{"compound": "4H-SiC", "system": "H-N pair (H(i)–N(i)), 4H polytype, charge 0, on the C site with 4 Si at 1.88 to 1.90 Å", "method": "r2SCAN", "remark": "such values missed their lab check", "C 1s binding energy shift relative to defect-free bulk in the initial-state approximation (single atom 3.7 Å from the defect centre) [eV]": 0.36}